Crystal & Symmetry & Theory & Remark & Bulk modulus [GPa] \\
\hline
VNb3 & P4/mmm & DFT-PBEsol & - & 183 \\
MgSc2CSn & P4/mmm & SevenNet-0 (machine-learned potential) & - & 96 \\
indium antimonate & I4_1/amd & DFT-PBEsol & - & 142 \\
Ag3TaS3Te & R3m & PET-MAD-S 1.6 (machine-learned potential) & - & 20 \\
Hf3TiCN3 & Amm2 & MACE-MPA-0 (machine-learned potential) & - & 269 \\
Ba2Sr2As2O & I4/mmm & DFT (r2SCAN) & - & 47 \\
HfNbZnC & P-3m1 & DFT-PBEsol & - & 149 \\
Mg3CoMn6O16 & P3m1 & DFT-PBEsol & not the ground state & 160 \\